Simulation summary

* trigonal Zr6RuBi2 in P31m, #157, Ta_Zr (13-fold site), 1 out of 18: PBEsol substitution energy 1.41 eV
* CoC4N6 in Pnnm, Se substituting for N (next to 1 C), 1 in 24: PBEsol substitution energy 1.98 eV
* orthorhombic ordered Hf1.5Zr1.5Co2Si3 in Amm2, #38, Fe_Co (site 2 of 2), 1 out of 12: r²SCAN+rVV10 (remark: doubtful: it includes the strain energy of another functional's geometry) substitution energy 0.61 eV
* Zr2Sn in P63/mmc, Mo substituting for Zr (11-fold site), 1 in 24: r2SCAN substitution energy 1.89 eV
* cubic NaIn2GaF6 in Fm-3m, #225, Al_Ga, 1 out of 4: PET-OMat-S (machine-learned potential) substitution energy -3.59 eV
* hexagonal Hf4AuGaN2 in P-6m2, #187, Al_Ga, 1 out of 4: PBEsol substitution energy 0.29 eV
* D019 Ni3Sn, Be_Sn, 1 out of 6: r²SCAN+SOC substitution energy 0.59 eV
* perovskite zinc metagermanate in Pnma, #62, Pd_Ge, 1 out of 8: LDA (remark: doubtful: it includes the strain energy of another functional's geometry) substitution energy 3.73 eV
* orthorhombic Ta4Cr3 in Cmmm, #65, Nb_Ta (15-fold site), 1 out of 16: PET-OMAD-S (machine-learned potential) substitution energy 0.17 eV
* rhombohedral beta-CuCNS, Ge_Cu, 1 out of 16: r²SCAN+D3(BJ)-ATM substitution energy 2.99 eV
* monoclinic Ga2Ti2O7 in P2_1/c, #14, Al_Ga, 1 out of 8: SOGGA (remark: doubtful: it includes the strain energy of another functional's geometry) substitution energy -2.64 eV
* wurtzite-stannite Cu2CdSiSe4, As_Cu, 1 out of 8: r²SCAN+D3(BJ) (remark: doubtful: it includes the strain energy of another functional's geometry) substitution energy 2.36 eV
* rhombohedral Sb2Se2Te in R3m, #160, Br_Se (6-fold site), 1 out of 14: PET-OMat-S (machine-learned potential) (remark: doubtful: it includes the strain energy of another functional's geometry) substitution energy -0.32 eV
* orthorhombic SrLaNiO4 in Cmcm, #63, Y_La, 1 out of 4: HSE06 (remark: doubtful) substitution energy -2.43 eV
* Pt12GaSn3 in P4/mmm, Pd substituting for Pt (site 2 of 5), 1 in 24: r²SCAN+rVV10+SOC (remark: doubtful: it includes the strain energy of another functional's geometry) substitution energy -0.28 eV
* tetragonal AgAlSiSe4 in I-4, #82, Hg_Ag, 1 out of 5: LDA (remark: doubtful: it includes the strain energy of another functional's geometry) substitution energy 1.26 eV
* trigonal In4N2PAs in P3m1, #156, Te_P, 1 out of 4: r²SCAN+SOC (remark: doubtful: it includes the strain energy of another functional's geometry) substitution energy 0.70 eV
* Sn2GeSi2 in P-1, As substituting for Ge, 1 in 6: PBEsol substitution energy 0.34 eV
* trigonal UCu2As2 in P-3m1, #164, Au_Cu, 1 out of 12: SevenNet-0 (machine-learned potential) substitution energy -0.01 eV
* tetragonal Sc4ZrN4 in I4/m, #87, Bi_Sc, 1 out of 16: OFR2 (remark: doubtful: it includes the strain energy of another functional's geometry) substitution energy 6.36 eV
* monoclinic In3GaAl2As6 in Cm, #8, Ge_In (site 2 of 3), 1 out of 9: HSE06 (remark: doubtful: it includes the strain energy of another functional's geometry) substitution energy 1.55 eV
* monoclinic Y2V2O7 in C2/m, #12, N_O (site 3 of 3), 1 out of 21: r²SCAN+D3(BJ)-ATM (remark: doubtful: the cells may differ in a second way, such as a distortion that only some of them made, so their differences needn't come from the stated change) substitution energy 3.17 eV
* monoclinic Mg2Ir2Si in C2/m, #12, Ag_Ir, 1 out of 12: r²SCAN+SOC (remark: doubtful: it includes the strain energy of another functional's geometry) substitution energy 1.96 eV
* hexagonal InGaO3, Ni_Ga, 1 out of 8: PBEsol substitution energy 3.78 eV